Computed values

| formula | system | functional | remark | result |
|---|---|---|---|---|
| RhCl(CO)2/RhAl(110) adsorption system (Al/Rh-terminated, 3.0 CH3CH(CH2)CH3/nm² preadsorbed) | slab cell with a surface area of 1.01 nm² | rev-vdW-DF2 | - | C-O bond length within the adsorbate 1.19 Å; Rh-Cl bond length within the adsorbate 2.58 Å |
| water-induced Ge–O bond scission in aqueous Ge(OH)-OGeOH (a molecular model of GeO) | pure water, 3 explicit water molecules added, via the associative pathway | r2SCAN-D4/SMD//B3LYP-D4 | this method missed its lab check; no saddle was found, so a constrained structure stands in for it | Gibbs energy of the first transition state relative to the separated reactants (Ge-O forms, 25 °C) 17.3 kJ/mol |